Calculated properties

According to PBEsol, Ga7P4As3 (R3) (-0.5% biaxial strain in the (0001) plane) has a calculated Eg (direct) of 1.236 eV.